Computed values

| Compound | Symmetry | Method | Result |
|---|---|---|---|
| As₂CaCdSr | Cmc2₁ | r²SCAN+rVV10 | field gradient Vzz (Sr) 3.55 ×10²¹ V/m²; field gradient's asymmetry (Sr) 0.15; quadrupole coupling size (Sr) 26.2 MHz; highest NQR line (Sr) 4.35 MHz; field gradient Vzz (Ca) 1.27 ×10²¹ V/m²; field gradient's asymmetry (Ca) 0.21 |
| Ge₂K₃LaO₇ | P6₃/mmc | DFT-r2SCAN | field gradient Vzz (La) -6.73 ×10²¹ V/m²; field gradient's asymmetry (La) 0.00; quadrupole coupling size (La) 33.5 MHz; highest NQR line (La) 7.19 MHz; field gradient Vzz (Ge) 6.92 ×10²¹ V/m²; field gradient's asymmetry (Ge) 0.00 |
| Cu₄In₉Mg₁₁ | Cmmm | DFT-r2SCAN | field gradient Vzz (Cu) 1.38 ×10²¹ V/m²; field gradient's asymmetry (Cu) 0.39; quadrupole coupling size (Cu) 7.34 MHz; highest NQR line (Cu) 3.76 MHz |
| BaBi₂Cs₂Zn | Pmc2₁ | r²SCAN+rVV10 | field gradient Vzz (Ba) 11.4 ×10²¹ V/m²; field gradient's asymmetry (Ba) 0.19; quadrupole coupling size (Ba) 64.9 MHz; highest NQR line (Ba) 32.7 MHz; field gradient Vzz (Zn) 9.75 ×10²¹ V/m²; field gradient's asymmetry (Zn) 0.11 |
| AsNiSc₂ | Amm2 | DFT-r2SCAN | field gradient Vzz (Ni) -1.36 ×10²¹ V/m²; field gradient's asymmetry (Ni) 0.54; quadrupole coupling size (Ni) 5.32 MHz; highest NQR line (Ni) 2.79 MHz; field gradient Vzz (As) -4.36 ×10²¹ V/m²; field gradient's asymmetry (As) 0.20 |
| AsNP₂Sr₆ | P2₁/c | r²SCAN+rVV10 | field gradient Vzz (As) 7.32 ×10²¹ V/m²; field gradient's asymmetry (As) 0.54; quadrupole coupling size (As) 55.1 MHz; highest NQR line (As) 28.8 MHz; field gradient Vzz (P) -1.85 ×10²¹ V/m²; field gradient's asymmetry (P) 0.50 |
| IrO₄Rh | I4₁md | DFT-r2SCAN | field gradient Vzz (Rh) 3.76 ×10²¹ V/m²; field gradient's asymmetry (Rh) 0.42 |
| C₃H₁₀NI | P2₁/m | r²SCAN+rVV10 | field gradient Vzz (N) -2.19 ×10²¹ V/m²; field gradient's asymmetry (N) 0.04; quadrupole coupling size (N) 1.08 MHz; highest NQR line (N) 0.823 MHz; field gradient Vzz (I) 8.46 ×10²¹ V/m²; field gradient's asymmetry (I) 0.12 |
| CuO₇P₂Pd | C2 | r²SCAN+U | field gradient Vzz (Cu) -16.5 ×10²¹ V/m²; field gradient's asymmetry (Cu) 0.02; quadrupole coupling size (Cu) 87.9 MHz; highest NQR line (Cu) 44.0 MHz; field gradient Vzz (P) 5.53 ×10²¹ V/m²; field gradient's asymmetry (P) 0.51 |
| K2NaOI | P4/mmm | r²SCAN+rVV10 | field gradient Vzz (K) -6.72 ×10²¹ V/m²; field gradient's asymmetry (K) 0.16; quadrupole coupling size (K) 9.80 MHz; highest NQR line (K) 4.92 MHz; field gradient Vzz (Na) -4.96 ×10²¹ V/m²; field gradient's asymmetry (Na) 0.00 |
| AsN₂SiTi₄ | P6̄m2 | DFT-r2SCAN | field gradient Vzz (N) -0.09 ×10²¹ V/m²; field gradient's asymmetry (N) 0.00; quadrupole coupling size (N) 0.045 MHz; highest NQR line (N) 0.034 MHz |
| AlC₂Ta₂Ti | P6₃/mmc | DFT-r2SCAN | field gradient Vzz (C) 0.36 ×10²¹ V/m²; field gradient's asymmetry (C) 0.00 |
| CuPd₄Sb | C2/m | DFT-r2SCAN | field gradient Vzz (Cu) 3.80 ×10²¹ V/m²; field gradient's asymmetry (Cu) 0.77; quadrupole coupling size (Cu) 20.2 MHz; highest NQR line (Cu) 11.1 MHz; field gradient Vzz (Sb) 5.03 ×10²¹ V/m²; field gradient's asymmetry (Sb) 0.13 |
| NbMo2Ge6 | C222 | DFT-r2SCAN | field gradient Vzz (Nb) -0.73 ×10²¹ V/m²; field gradient's asymmetry (Nb) 0.15; quadrupole coupling size (Nb) 5.63 MHz; highest NQR line (Nb) 0.937 MHz; field gradient Vzz (Mo) 1.04 ×10²¹ V/m²; field gradient's asymmetry (Mo) 0.83 |
| Ti2NiAs2 | P63/mmc | DFT-r2SCAN | field gradient Vzz (Ti) -0.88 ×10²¹ V/m²; field gradient's asymmetry (Ti) 0.00; quadrupole coupling size (Ti) 5.23 MHz; highest NQR line (Ti) 1.12 MHz; field gradient Vzz (Ni) -2.23 ×10²¹ V/m²; field gradient's asymmetry (Ni) 0.00 |
| Cu₂FeS₄Si | I4̄2m | DFT-r2SCAN | field gradient Vzz (Cu) -1.25 ×10²¹ V/m²; field gradient's asymmetry (Cu) 0.06; quadrupole coupling size (Cu) 6.66 MHz; highest NQR line (Cu) 3.33 MHz; field gradient Vzz (Fe) -11.0 ×10²¹ V/m²; field gradient's asymmetry (Fe) 0.02 |
| S₃SeY₄ | P6₃/mmc | DFT-r2SCAN | field gradient Vzz (Se) 4.44 ×10²¹ V/m²; field gradient's asymmetry (Se) 0.00 |
| Br₆MoRb₂ | Fm3̄m | r²SCAN+U+rVV10 | field gradient Vzz (Rb) 0.53 ×10²¹ V/m²; field gradient's asymmetry (Rb) 0.00; quadrupole coupling size (Rb) 1.69 MHz; highest NQR line (Rb) 0.847 MHz; field gradient Vzz (Mo) 14.9 ×10²¹ V/m²; field gradient's asymmetry (Mo) 0.00 |
| Fe₂GeSi | P4/mmm | DFT-r2SCAN | field gradient Vzz (Si) -0.02 ×10²¹ V/m² |
| Cs₂KSb₂Sc | Ibam | r²SCAN+rVV10 | field gradient Vzz (Cs) 5.46 ×10²¹ V/m²; field gradient's asymmetry (Cs) 0.91; quadrupole coupling size (Cs) 0.453 MHz; highest NQR line (Cs) 0.088 MHz; field gradient Vzz (K) -3.10 ×10²¹ V/m²; field gradient's asymmetry (K) 0.30 |
| C₃S₃Ti₂Zr₄ | C2/c | DFT-r2SCAN | field gradient Vzz (Ti) 1.57 ×10²¹ V/m²; field gradient's asymmetry (Ti) 0.42; quadrupole coupling size (Ti) 9.37 MHz; highest NQR line (Ti) 1.97 MHz |
| Al₆Co₅Fe | Cmmm | DFT-r2SCAN | field gradient Vzz (Fe) -0.43 ×10²¹ V/m²; field gradient's asymmetry (Fe) 0.41 |
| YI2F | Immm | r²SCAN+rVV10 | field gradient Vzz (Y) -11.7 ×10²¹ V/m²; field gradient's asymmetry (Y) 0.02; field gradient Vzz (I) -19.6 ×10²¹ V/m²; field gradient's asymmetry (I) 0.11; quadrupole coupling size (I) 326 MHz; highest NQR line (I) 97.7 MHz |
| CdGe₂Ho₂ | P4/mbm | DFT-r2SCAN | field gradient Vzz (Cd) -3.63 ×10²¹ V/m²; field gradient's asymmetry (Cd) 0.00; field gradient Vzz (Ge) -11.5 ×10²¹ V/m²; field gradient's asymmetry (Ge) 0.40; quadrupole coupling size (Ge) 54.3 MHz; highest NQR line (Ge) 8.93 MHz |